With r2SCAN ΔSCF on r2SCAN+rVV10 geometries, we obtain for a surface Ru atom (bonded to 9 Ru, and to C of the adsorbate; level with the adsorbate-free surface's top heavy atom; one of 3 alike) beside intact adsorbed benzene on Ru(0001) (clean surface) (coverage 0.99 per nm²) (remark: its lab check passed, but had no case like this) a Ru 3d5/2 core-level binding energy relative to E_F (calibrated against one experimental peak) of 279.73 eV, a Ru 3d5/2 CLS relative to the substrate component of -0.27 eV, an initial-state term of ΔE_B(Ru 3d5/2) relative to the substrate line of -0.25 eV and a Ru 3d5/2 core-level shift from the substrate line (final-state part only) of -0.02 eV.